DFT results

LaAg8Cu4 in C2/m, Au substituting for Ag (14-fold site), 1 in 16 | DFT (PBEsol) | density of electronic states g(E) within roughly 0.4 eV on either side of the Fermi level 0.352 states/eV per atom
Ni<sub>5</sub>AuSe<sub>8</sub> in No. 216, neutral Se monovacancy (VSe) (next to 1 Au and 3 Ni), 28-atom cell | r2SCAN meta-GGA | density of electronic states g(E) within roughly 0.4 eV on either side of the Fermi level 0.584 states/eV per atom
Sn<sub>2</sub>GaPd<sub>3</sub>Sr<sub>3</sub> in No. 38 | DFT (PBEsol) (remark: doubtful) | density of electronic states g(E) within roughly 0.4 eV on either side of the Fermi level 0.467 states/eV per atom | ΔH<sub>mix</sub> relative to SrPdGa (P-62m) and SrPdSn (P-62m) 4.362 meV atom⁻¹
Zr2Ta2MoC5 in Cm, Nb substituting for Ta (site 1 of 2), 1 in 6 | r2SCAN meta-GGA | density of electronic states g(E) within roughly 0.4 eV on either side of the Fermi level 0.289 states/eV per atom
B20 AlPt in No. 198 | HISS | density of electronic states g(E) within roughly 0.4 eV on either side of the Fermi level 0.178 states/eV per atom
AlCo<sub>2</sub>W in No. 123 | HSE03 | density of electronic states g(E) within roughly 0.4 eV on either side of the Fermi level 0.255 states/eV per atom
BaPdN in P42/mmc | mBEEF | density of electronic states g(E) within roughly 0.4 eV on either side of the Fermi level 0.429 states/eV per atom
Au<sub>4</sub>CoRu<sub>4</sub> in No. 139 | DFT (PBEsol) | density of electronic states g(E) within roughly 0.4 eV on either side of the Fermi level 1.184 states/eV per atom | spin polarization near the Fermi level -20.30 % | maximum site-projected spin moment 1.940 μ_B | ΔH<sub>mix</sub> relative to Ru<sub>4</sub>Au<sub>5</sub> (I4/mmm) and Ru<sub>4</sub>Co<sub>5</sub> (I4/mmm) 69.55 meV atom⁻¹
Au<sub>7</sub>Pd<sub>3</sub> in No. 12, neutral antisite Au on the Pd sublattice (AuPd) (next to 10 Au and 2 Pd), 30-atom cell | r²SCAN+SOC | density of electronic states g(E) within roughly 0.4 eV on either side of the Fermi level 0.354 states/eV per atom
Pt2Cu2Al in R-3m, neutral Cu vacancy, 35-atom cell | DFT-LDA | density of electronic states g(E) within roughly 0.4 eV on either side of the Fermi level 0.617 states/eV per atom
Tl<sub>2</sub>AgPdCl<sub>6</sub> in No. 225, neutral Ag monovacancy (VAg), 40-atom cell | HSE06 hybrid DFT (remark: doubtful: the run may have ended in a false, metastable or unconverged electronic or spin state) | density of electronic states g(E) within roughly 0.4 eV on either side of the Fermi level 0.143 states/eV per atom
Y6Ge2BiTe3 in C2/m | r2SCAN meta-GGA | density of electronic states g(E) within roughly 0.4 eV on either side of the Fermi level 0.231 states/eV per atom
Cu<sub>3</sub>PdLa<sub>3</sub> in No. 44 | HSE06 hybrid DFT | density of electronic states g(E) within roughly 0.4 eV on either side of the Fermi level 0.666 states/eV per atom
Mo<sub>5</sub>B<sub>2</sub>As in No. 140 | r2SCAN meta-GGA | density of electronic states g(E) within roughly 0.4 eV on either side of the Fermi level 0.656 states/eV per atom | Voigt–Reuss–Hill shear modulus 115.1 GPa | VRH Young's modulus 302.4 GPa | second-order elastic constant C<sub>11</sub> 448.1 GPa | second-order elastic constant C<sub>12</sub> 173.0 GPa | second-order elastic constant C<sub>13</sub> 220.2 GPa
Ti3Ir2Si3 in Cmcm, Ag substituting for Ir, 1 in 12 | vdW-DF-cx | density of electronic states g(E) within roughly 0.4 eV on either side of the Fermi level 0.655 states/eV per atom
L10 RhV | r2SCAN meta-GGA | density of electronic states g(E) within roughly 0.4 eV on either side of the Fermi level 1.041 states/eV per atom
HfNb11 in C2/m, neutral Nb vacancy (site 5 of 5), 36-atom cell | r2SCAN meta-GGA | density of electronic states g(E) within roughly 0.4 eV on either side of the Fermi level 1.325 states/eV per atom
ZnPd<sub>6</sub>Nb in No. 123 | r2SCAN meta-GGA | density of electronic states g(E) within roughly 0.4 eV on either side of the Fermi level 0.467 states/eV per atom
SnAg<sub>5</sub>Pd<sub>6</sub> in No. 10, neutral Pd monovacancy (VPd) (next to 6 Ag, 4 Pd and 2 Sn), 24-atom cell | HSE06 hybrid DFT | density of electronic states g(E) within roughly 0.4 eV on either side of the Fermi level 0.219 states/eV per atom
Ga<sub>2</sub>PdPtCa in No. 119 | HSE06 hybrid DFT | density of electronic states g(E) within roughly 0.4 eV on either side of the Fermi level 0.408 states/eV per atom
Fe<sub>2</sub>Mn<sub>3</sub>Ge<sub>3</sub> in No. 193 | MS-B86bl | density of electronic states g(E) within roughly 0.4 eV on either side of the Fermi level 0.513 states/eV per atom | spin polarization near the Fermi level -31.04 % | maximum site-projected spin moment 3.426 μ_B
Mo<sub>4</sub>V<sub>3</sub> in No. 148, neutral vanadium monovacancy (v<sub>V</sub>), 28-atom cell | r²SCAN+SOC | density of electronic states g(E) within roughly 0.4 eV on either side of the Fermi level 0.789 states/eV per atom
La4Pt3Zn in Pmm2, neutral Pt vacancy (site 3 of 3), 32-atom cell | optB88-vdW | density of electronic states g(E) within roughly 0.4 eV on either side of the Fermi level 0.879 states/eV per atom
AlAu<sub>5</sub> in No. 189 | DFT (PBEsol) | density of electronic states g(E) within roughly 0.4 eV on either side of the Fermi level 0.301 states/eV per atom